DFT results

compound  space group  case  experiment  functional  remark  top zone-centre optical mode [cm⁻¹]
rock-salt SnTe  Fm-3m, cubic  at 3 GPa  SnTe (rock salt, Fm-3m) at ambient pressure: zone-centre TO phonon 3.2 meV, or 25.8 cm⁻¹ (4 K)  PBEsol  without LO-TO splitting  60